* Zr4CuC2N in R-3m, (11-20) slab, 8.2 Å thick film: r²SCAN average distance from each atom to its closest neighbor 2.254 Å, distance between the top and bottom atomic planes of the slab 6.668 Å, minimum nearest-neighbour distance 2.125 Å
* Co2AlSi2 in P-3m1: GGA-PBEsol density of electronic states g(E) within roughly 0.4 eV on either side of the Fermi level 0.331 states/eV per atom
* Pd2AuBi in Fm-3m, Sb_Bi, 1 of 8 replaced: vdW-DF3-opt1 (remark: doubtful: it includes the strain energy of another functional's geometry) energy of substitution -0.33 eV
* Mg4MoW3N8 in Imm2: r²SCAN ρ 9.174 g cm⁻³, average distance from each atom to its closest neighbor 2.128 Å, a 2.913 Å, lattice constant b 21.10 Å, c lattice constant 5.046 Å, mean nearest-neighbour (NN) distance of molybdenum for a coordination number of 6 2.130 Å
* MgPtAl5 in P4/mmm: LAK density of electronic states g(E) within roughly 0.4 eV on either side of the Fermi level 0.304 states/eV per atom
* NbNi2 in I4/mmm, (001) slab, 7.8 Å thick film: HSEsol (remark: doubtful: it includes the strain energy of another functional's geometry) surface energy γ 2.88 J/m²
* Ag8CuSn2 in C2/m: PET-OMat-S (machine-learned potential) volume 18.4 Å^3/atom
* ScRhPtSn in I-4m2, Co_Rh, 1 of 8 replaced: r²SCAN energy of substitution 1.09 eV
* NbNiAs, (100)-oriented slab, with a thickness of about 9 Å: HSE WF 5.00 eV
* Hf2CoAl8 in Cmmm, In_Al (site 1 of 3), 1 of 24 replaced: GGA-PBEsol energy of substitution 0.65 eV
* In3Ga5Te4Se4 in Pm, In_Ga[0] (next to 1 Ga and 3 Se), periodic cell with 32 atoms: r2SCAN+D3(BJ) average outward breathing displacement of the defect's nearest neighbours 0.144 Å, maximum host-atom displacement Δr_max 0.155 Å
* MgY2Ag in Fm-3m, Ag_i[0], 32-atom simulation cell, with respect to the elemental phases: r²SCAN E_form 0.86 eV